RbTaSBr4 (space group C2), neutral Br-on-S antisite, 28-atom cell, from the pure elements; LDA (remark: doubtful: it includes the strain energy of another functional's geometry); E_f -0.09 eV
Au2Sn3 (space group R-3c), (10-11) surface, 8.8 Å film; HSE06; computed band-gap energy 0.00 eV
MgLa2GeO6 (space group R-3), Pt substituting for Ge, 1 in 4; optB88-vdW; computed largest spacing between adjacent energy levels near the Fermi level 3.330 eV; computed occupied-unoccupied gap 3.330 eV
intermetallic Zr2Sn (space group Pnma, orthorhombic), (001) face, 13.7 Å thick film; PET-MAD-S 1.6 (machine-learned potential); γ_surf 1.81 J m-2
B7N4P3 (space group Imm2, orthorhombic); r2SCAN+rVV10; computed largest spacing between adjacent energy levels near the Fermi level 0.949 eV; computed occupied-unoccupied gap 0.949 eV
Cd2HgSeTe2 (space group C2, monoclinic), neutral Se monovacancy (V_Se), supercell size: 24 atoms; HSE06; computed occupied-unoccupied gap 0.000 eV
intermetallic Co4CuAl5 (space group P4/mmm, tetragonal), Sn substitutional on Al (Sn_Al) (site 1 of 3), dopant: Sn, 20%; WC; D(E) averaged from about 0.4 eV below to about 0.4 eV above E_F 0.528 states/eV per atom
intermetallic Nb6Mo5Rh (space group Immm, orthorhombic), (001) face, 6.8 Å thick film; HSE06; D(E) averaged from about 0.2 eV below to about 0.2 eV above E_F 0.924 states/eV per atom
Bi2AsS2 (space group C2/m, monoclinic), (010) face, 6.1 Å thick film; r2SCAN; electron affinity (EA) 4.48 eV
intermetallic Sc4Au3Sn (space group R-3m, rhombohedral); r2SCAN; D(E) averaged from about 0.2 eV below to about 0.2 eV above E_F 0.544 states/eV per atom
CaLaCuSSe2 (space group Cmcm, orthorhombic), neutral La monovacancy (V_La), 36-atom supercell, referenced to the pure elements; r2SCAN+rVV10+SOC (remark: doubtful: it includes the strain energy of another functional's geometry); E_f 7.97 eV
Y4Ge2N (space group I4/mmm, tetragonal); PBEsol; computed band-gap energy 0.00 eV
Y6As3TeS2 (space group C2/m); LDA; D(E) averaged from about 0.4 eV below to about 0.4 eV above E_F 0.338 states/eV per atom
intermetallic Pd3Au12In (space group P4/mmm, tetragonal), Ni substitutional on Pd (Ni_Pd) (site 1 of 2), substituted fraction x = 1/6; PBEsol; substitutional energy 0.70 eV
intermetallic La2Pt3AgSn4 (space group P-4m2, tetragonal), Bi substitutional on Sn (Bi_Sn) (site 2 of 3), substituted fraction x = 1/16; r2SCAN; substitutional energy 0.90 eV
SrNi4In2 (space group I4/mcm), (100) surface, 7.8 Å film; r2SCAN; E_vac − E_F 4.27 eV
copper indium aluminum telluride Cu2InAlTe4 (space group I-42m, tetragonal), (100) face, 15.2 Å thick film; r2SCAN; electron affinity (EA) 3.97 eV
intermetallic Au3Ag2Sn2 (space group C2/m, monoclinic), In substitutional on Ag (In_Ag), substituted fraction x = 1/8; N12 (remark: doubtful: it includes the strain energy of another functional's geometry); substitutional energy 0.29 eV
Cs2TeCl4Br2 (space group I4/mmm, tetragonal), neutral Cs monovacancy (V_Cs), supercell size: 36 atoms; HSE06; computed occupied-unoccupied gap 0.000 eV; largest local magnetic moment (spin contribution) 0.053 Bohr magnetons
L10 VIr, Zn substitutional on Ir (Zn_Ir), substituted fraction x = 1/16; HSE06 (remark: doubtful: the cells may differ in a second way, such as a distortion that only some of them made, so their differences needn't come from the stated change); substitutional energy 0.28 eV
intermetallic Zr2MoRh (space group P4/mmm, tetragonal), neutral Rh monovacancy (V_Rh), supercell size: 32 atoms; HISS; D(E) averaged from about 0.4 eV below to about 0.4 eV above E_F 0.640 states/eV per atom
La3Ga (space group P63/mmc), Al substituting for Ga, 1 in 6; MACE-MPA-0 (machine-learned potential); substitutional energy 0.35 eV
intermetallic Pd5CuIn4 (space group P4/mmm, tetragonal); r2SCAN; heat of formation -0.50 eV atom⁻¹
intermetallic PtNiCu3 (space group Imm2, orthorhombic), (110) face, 8.4 Å thick film; LDA; computed band-gap energy 0.00 eV
Fe6IrGa (space group R-3m), neutral Fe vacancy (next to 4 Fe, 3 Ga and 1 Ir), 32-atom cell, from the pure elements; PET-OMat-S (machine-learned potential); E_f 1.19 eV
TaTi6Nb5Al12 (space group I4mm); r2SCAN; heat of formation -0.40 eV atom⁻¹
Co4Ni (space group Immm), (010) surface, 3.5 Å film; r2SCAN; net magnetization 1.68 μB/atom
La2In (space group Pnma), (001) surface, 9.8 Å film; r2SCAN; E_vac − E_F 3.25 eV
francium bismuth fluoride Fr2BiF6 (space group P-3m1, trigonal), (10-10) face, 11.4 Å thick film; PBEsol (remark: doubtful: the average over energy may be far from the value at the Fermi level itself, and can even change the other way); D(E) averaged from about 0.2 eV below to about 0.2 eV above E_F 0.571 states/eV per atom
scandium tungsten bismuth oxide Sc2WBiO8 (space group Cmmm, orthorhombic), S substitutional on O (S_O) (next to 2 Sc and 1 W), substituted fraction x = 1/16; HSE06; substitutional energy 4.04 eV
ScCoFeGe2 (space group I-4m2), (100) surface, 7.7 Å film; r2SCAN; net magnetization 0.73 μB/atom
SrPtAl6 (space group P4/mmm), neutral H interstitial, 32-atom cell; HSE06; D(E) averaged from about 0.4 eV below to about 0.4 eV above E_F 0.238 states/eV per atom